Computed values

- amorphous In-Ga-Zn oxide (In:Ga:Zn = 2:1:2), In atom (bonded to 4 O; 3.13 Å from the defect) at two interstitial H from a split H2 (charge 0; as one H on metal and a hydroxyl; the metals nearest to either H are Zn at 1.6 Å, In at 2.7 Å, In at 2.8 Å, Zn at 2.8 Å and In at 3.1 Å): DFT-r2SCAN (remark: such values missed their lab check, which had only other elements; a learned potential made the glass) ¹¹⁵In NQCC (C_Q) -291 MHz, EFG asymmetry parameter η 0.41